Interstitial H in YNaTe2 in R-3m, No. 166 was studied in r2SCAN+rVV10, against HSE06's band edges, where its defect's donor level, below the conduction-band bottom equals 1.12 eV, its interstitial hydrogen's acceptor level above the valence-band top equals 0.73 eV and its defect's deepest level, from the nearer band edge equals 0.73 eV.

VCu4Sb in P4/mmm was studied in r²SCAN, where its magnetic moment equals 0.00 μB/atom.

PdScGd in P-62m, No. 189 was studied in GGA-PBE, where its density equals 7.24 g/cm³, its energy above competing phases equals 28 meV/atom, its cohesive energy equals 4.44 eV/atom and its states at Fermi level equals 1.35 per eV per atom.

Within r2SCAN, against HSE06's band edges, interstitial H in Na2O2 in P63/mmc, No. 194 is found to have a defect's donor level, below the conduction-band bottom of 3.90 eV, an interstitial hydrogen's acceptor level above the valence-band top of 1.29 eV and a defect's deepest level, from the nearer band edge of 1.29 eV.

sudburyite (PdSb) in P63/mmc, No. 194 was studied in r²SCAN, where its magnetic moment equals 0.00 μB/atom.

WSe2 with 10^19 niobium dopant atoms per cubic centimetre, synthesized at 1100 °C with the anion share set to 0.75 was studied in HSE06 defect energies with mass action, where its log10 of the holes per cm³ equals 18.17, its log10 of the solubility per cm³ equals 21.03 and its supersaturation equals -1.20 eV.

NaLuO2 in R-3m was studied in HSE, where its theoretical least direct gap equals 5.59 eV.

Mg2PoTe in P3m1, No. 156 was studied in r²SCAN, where its theoretical band gap equals 2.28 eV.

Ce2BiN2 in I4/mmm was studied in r2SCAN+rVV10, where its magnetic moment equals 0.00 μB/atom.

Within r2SCAN+U, rutile CrO2 in P42/mnm is found to have a density of 4.90 g/cm³, an energy above competing phases of -38 meV/atom and a states at Fermi level of 0.14 per eV per atom. In the lab, it shows a density of 4.9 g/cm³.

Within GGA-PBEsol, BiYO2Br2 in P21/m, No. 11 is found to have a density of 6.49 g/cm³.

Within r2SCAN+rVV10, InNi4Y in F-43m, No. 216 is found to have a magnetic moment of 0.00 μB/atom.

Al2Li2CO2 in R-3m, No. 166 was studied in r²SCAN, where its density equals 2.67 g/cm³, its energy above competing phases equals 88 meV/atom and its cohesive energy equals 5.08 eV/atom.

Within PBE-D3, SiH2Cl(NMe2), 200 °C is found to have a saddle energy on oxide of 0.01 eV, a reaction energy on oxide of -0.43 eV and a log10 of the selectivity for oxide of 1.82.

ScNbN2 in R-3m was studied in GGA-PBE, where its density equals 6.27 g/cm³, its cohesive energy equals 6.94 eV/atom and its states at Fermi level equals 0.37 per eV per atom.

Within r²SCAN, Rh4DyB4 in P42/nmc, No. 137 is found to have a volume of 11.6 Å³/atom.